Fe2CoNi (space group Cmcm); PET-OMat-S (machine-learned potential); lowest optical phonon frequency at Γ (imaginary shown as negative) 94.76 1/cm